First-principles data

crystal, symmetry, case, method, remark, result
monoclinic Ba2Mg6In(100), "C2/m, monoclinic", 10.6 Å film, r2SCAN meta-GGA, -, mean distance to the nearest neighbour 3.114 Å; distance between the film's outermost nuclei 9.044 Å; shortest distance between two atoms 2.878 Å
monoclinic BiInSb2Se6, "Cm, monoclinic", "two-dimensional crystal, 1 layer", HSE06+D3, -, mean distance to the nearest neighbour 2.748 Å; height between the outermost atoms 6.772 Å; lattice constant a 4.009 Å; lattice constant b 7.042 Å
tetragonal SrMg2SnSi(100), "I4mm, tetragonal", 6.9 Å film, r2SCAN meta-GGA, -, mean distance to the nearest neighbour 2.833 Å; distance between the film's outermost nuclei 4.920 Å; shortest distance between two atoms 2.578 Å
Hf2IrCo2, -, "(100)-oriented film, about 10 Å thick (on the ordered crystal's own axes), with Ru for the outermost Co", DFT (PBEsol), -, mean distance to the nearest neighbour 2.486 Å; height between the outermost atoms 8.677 Å; distance from a replaced site to the nearest atom of the rest of the film 2.453 Å
trigonal La6RhCo2(11-20), "P-31m, trigonal", 13.9 Å film, r2SCAN meta-GGA, -, mean distance to the nearest neighbour 2.636 Å; distance between the film's outermost nuclei 12.42 Å; shortest distance between two atoms 2.287 Å
CrB-type LaGa(100), "Cmcm, orthorhombic", 4.5 Å film, r2SCAN meta-GGA, -, mean distance to the nearest neighbour 2.768 Å; distance between the film's outermost nuclei 2.691 Å; shortest distance between two atoms 2.542 Å
rhombohedral Cs2K2CdP2(11-20), "R-3m, rhombohedral", 14.4 Å film, HSE06 hybrid DFT, -, mean distance to the nearest neighbour 2.984 Å; distance between the film's outermost nuclei 12.19 Å; shortest distance between two atoms 2.400 Å
trigonal Ba2TiMnSe6(10-10), "P-3m1, trigonal", 6.0 Å film, DFT (PBEsol), not the ground state, mean distance to the nearest neighbour 2.615 Å; distance between the film's outermost nuclei 3.983 Å; shortest distance between two atoms 2.436 Å
monoclinic Mg5YAg6(001), "P2/m, monoclinic", 7.1 Å film, r2SCAN meta-GGA, -, mean distance to the nearest neighbour 2.876 Å; distance between the film's outermost nuclei 4.797 Å; shortest distance between two atoms 2.802 Å
trigonal YPd2ZnGa2(10-10), "P-3m1, trigonal", 11.0 Å film, r2SCAN meta-GGA, -, mean distance to the nearest neighbour 2.588 Å; distance between the film's outermost nuclei 9.855 Å; shortest distance between two atoms 2.407 Å
InAl4As3Sb2, Imm2, "(100) surface, 8.4 Å film", HSE06 hybrid DFT, -, mean distance to the nearest neighbour 2.528 Å; distance between the film's outermost nuclei 7.198 Å; shortest distance between two atoms 2.427 Å
Ti4RuCoCu2, P4mm, "(110) surface, 6.5 Å film", DFT (PBEsol), -, mean distance to the nearest neighbour 2.459 Å; distance between the film's outermost nuclei 4.377 Å; shortest distance between two atoms 2.315 Å
monoclinic Hf2TaSe4Te2, "C2/m, monoclinic", "two-dimensional crystal, 2 layers", r2SCAN+D3(BJ), -, mean distance to the nearest neighbour 2.668 Å; height between the outermost atoms 10.34 Å; mean spacing of the layers 6.599 Å
AgCuAl2Te4, I-42m, "(100) surface, 6.1 Å film", HSE06 hybrid DFT, -, mean distance to the nearest neighbour 2.525 Å; distance between the film's outermost nuclei 6.721 Å; shortest distance between two atoms 2.423 Å
ZrIn2, -, "(001)-oriented film, about 14 Å thick, with Zn for the outermost In", DFT (PBEsol), -, mean distance to the nearest neighbour 2.978 Å; height between the outermost atoms 11.08 Å; distance from a replaced site to the nearest atom of the rest of the film 3.032 Å
tetragonal ScZr4N5(110), "I4/m, tetragonal", 10.1 Å film, r2SCAN meta-GGA, -, mean distance to the nearest neighbour 2.179 Å; distance between the film's outermost nuclei 9.100 Å; shortest distance between two atoms 2.071 Å
Mo4ReS9Te, Cm, "sheet, 1 layer", r2SCAN+D3(BJ), -, mean distance to the nearest neighbour 2.411 Å; height between the outermost atoms 3.618 Å; lattice constant a 3.239 Å; lattice constant b 27.67 Å
rhombohedral Sc4Pt2AuAg(11-20), "R-3m, rhombohedral", 9.3 Å film, r2SCAN meta-GGA, -, mean distance to the nearest neighbour 2.756 Å; distance between the film's outermost nuclei 7.154 Å; shortest distance between two atoms 2.629 Å
orthorhombic WPd4Au(110), "Pmmm, orthorhombic", 6.8 Å film, r2SCAN meta-GGA, -, mean distance to the nearest neighbour 2.659 Å; distance between the film's outermost nuclei 4.669 Å; shortest distance between two atoms 2.605 Å
orthorhombic Ba2Au2Sn(100), "Immm, orthorhombic", 4.8 Å film, r2SCAN meta-GGA, -, mean distance to the nearest neighbour 2.930 Å; distance between the film's outermost nuclei 2.810 Å; shortest distance between two atoms 2.657 Å
rhombohedral Y2SiSe(11-20), "R-3m, rhombohedral", 6.1 Å film, r2SCAN meta-GGA, -, mean distance to the nearest neighbour 2.843 Å; distance between the film's outermost nuclei 4.378 Å; shortest distance between two atoms 2.765 Å
hexagonal BeO(0001), "P63/m, hexagonal", 4.1 Å film, HSE06 hybrid DFT, -, mean distance to the nearest neighbour 1.529 Å; distance between the film's outermost nuclei 2.725 Å; shortest distance between two atoms 1.512 Å
hexagonal ScGaO3(10-10), "P63/mmc, hexagonal", 8.6 Å film, DFT (PBEsol), -, mean distance to the nearest neighbour 1.960 Å; distance between the film's outermost nuclei 7.247 Å; shortest distance between two atoms 1.896 Å
monoclinic ordered WS1.5Te0.5, "Cm, monoclinic", "two-dimensional crystal, 2 layers", r2SCAN+D3(BJ), -, mean distance to the nearest neighbour 2.454 Å; height between the outermost atoms 10.12 Å; mean spacing of the layers 6.624 Å